crystal  space group  case  functional  remark  formation energy [eV]
N8TaY3Zr3  R-3m, No. 166  neutral yttrium antisite on the zirconium site, 30-atom simulation cell, with respect to the elemental phases  PET-OMAD-S (machine-learned potential)  -  0.55
AlB2-type BaGa2  -  neutral barium vacancy, 24-atom simulation cell, Ba-rich chemical potentials  DFT (PBEsol)  -  3.14
Al2Co2Ge  P-3m1, No. 164  neutral interstitial cobalt, 30-atom simulation cell, with respect to the elemental phases  r2SCAN meta-GGA  -  -0.82
BaHf2O6Pb  Amm2, No. 38  neutral interstitial barium, 30-atom simulation cell, with respect to the elemental phases  r2SCAN meta-GGA  doubtful: two programs disagree under PBEsol  2.24
Pt6AuCu5  Immm  neutral Cu vacancy (site 2 of 3), 36-atom cell, from the pure elements  r2SCAN+SOC  doubtful: it includes the strain energy of another functional's geometry  1.47
GeSi4Sn  P-3m1, No. 164  neutral silicon antisite on the tin site, 36-atom simulation cell, with respect to the elemental phases  HSE06 hybrid DFT  doubtful: it includes the strain energy of another functional's geometry  -0.55
Al9CoMo2  P1, No. 1  neutral aluminum antisite on the molybdenum site (next to 9 Al and 3 Co), 36-atom simulation cell, with respect to the elemental phases  HSE06 hybrid DFT  doubtful: it includes the strain energy of another functional's geometry  -1.92
Ge6Os7Yb4  Im-3m, No. 229  neutral boron interstitial, 34-atom simulation cell, with respect to the elemental phases  r2SCAN meta-GGA  doubtful  1.00
MgHg2Zn2Te5  Cm  neutral Zn vacancy (site 2 of 2), 30-atom cell, from the pure elements  r2SCAN meta-GGA  -  2.33
SrBi2SnO6  R3  neutral Bi vacancy (site 1 of 2), 30-atom cell, from the pure elements  r2SCAN meta-GGA  doubtful: two programs disagree under PBEsol  4.73
Cu3Pt2  Pm, No. 6  neutral platinum antisite on the copper site (site 1 of 6), 30-atom simulation cell, Cu-rich chemical potentials  DFT (PBEsol)  -  0.20
Au2SbY5  I4/mcm, No. 140  neutral antimony vacancy, 32-atom simulation cell, with respect to the elemental phases  r2SCAN+D3(BJ)  -  4.35
FeGeK2Te4  I-42m, No. 121  neutral potassium vacancy, 32-atom simulation cell, with respect to the elemental phases  MACE-MPA-0 (machine-learned potential)  -  1.64
Be2Zn3Se5  R3m  neutral Se vacancy (site 3 of 5), 40-atom cell, from the pure elements  r2SCAN meta-GGA  -  3.82
F2MnO8P2V  P-1, No. 2  neutral manganese antisite on the phosphorus site, 28-atom simulation cell, with respect to the elemental phases  DFT (PBEsol)  -  3.26
Hf3Pd4  R-3, No. 148  neutral hafnium antisite on the palladium site (14-fold site), 28-atom simulation cell, Hf-rich chemical potentials  HSE06 hybrid DFT  doubtful: it includes the strain energy of another functional's geometry  1.06
Bi2O6SrZr  R3, No. 146  neutral zirconium vacancy, 40-atom simulation cell, with respect to the elemental phases  SevenNet-0 (machine-learned potential)  doubtful  10.66
Hf6BGe2  P31m  neutral Hf vacancy (14-fold site), 27-atom cell, from the pure elements  DFT (PBEsol)  -  3.91
OSc3  P63/mcm, No. 193  neutral interstitial scandium, 24-atom simulation cell, O-rich chemical potentials  DFT (PBEsol)  -  4.97
AlFePd6  P4/mmm, No. 123  neutral aluminum antisite on the iron site, 32-atom simulation cell, with respect to the elemental phases  SCAN+rVV10  doubtful: it includes the strain energy of another functional's geometry  -1.95
Cu2HgSe2SiTe2  Fmm2, No. 42  neutral silicon vacancy, 32-atom simulation cell, with respect to the elemental phases  HSE06 hybrid DFT  doubtful: it includes the strain energy of another functional's geometry  3.32
AuSn3  C2  neutral Sn-on-Au antisite, 32-atom cell, Sn-rich  optPBE-vdW  doubtful: it includes the strain energy of another functional's geometry  1.03
Ge4Si11C  Cm  neutral Si vacancy (site 5 of 11), 32-atom cell, from the pure elements  HSE06 hybrid DFT  doubtful: it includes the strain energy of another functional's geometry  3.32
O6V2Zn  Amm2, No. 38  neutral interstitial zinc, 36-atom simulation cell, with respect to the elemental phases  DFT (PBEsol)  -  -1.65
CuGaPd6  P4/mmm, No. 123  neutral palladium antisite on the gallium site, 32-atom simulation cell, with respect to the elemental phases  r2SCAN meta-GGA  -  1.46
IrRhTaZn  I-4m2, No. 119  neutral tantalum antisite on the zinc site, 32-atom simulation cell, with respect to the elemental phases  BEEF-vdW  doubtful: it includes the strain energy of another functional's geometry  1.00
AlGa3Sb4  Amm2, No. 38  neutral antimony vacancy (next to 2 Al and 2 Ga), 32-atom simulation cell, with respect to the elemental phases  DFT (PBEsol)  -  2.98
B2TiW  Amm2, No. 38  neutral tungsten vacancy, 28-atom simulation cell, with respect to the elemental phases  mBEEF  doubtful: it includes the strain energy of another functional's geometry  4.01
BeHgTe4Zn2  I-4, No. 82  neutral copper interstitial, 32-atom simulation cell, with respect to the elemental phases  DFT (PBEsol)  -  1.92
Cs2SrCdCl6  Fm-3m  neutral Cd-on-Sr antisite, 40-atom cell, from the pure elements  HSE06 hybrid DFT  doubtful: it includes the strain energy of another functional's geometry  4.23
MgN4Nb2Sc  P2/m, No. 10  neutral scandium antisite on the magnesium site, 32-atom simulation cell, with respect to the elemental phases  SevenNet-0 (machine-learned potential)  -  -2.00
CrF6Hg  R-3, No. 148  neutral argon interstitial, 32-atom simulation cell, with respect to the elemental phases  r2SCAN meta-GGA  doubtful  1.50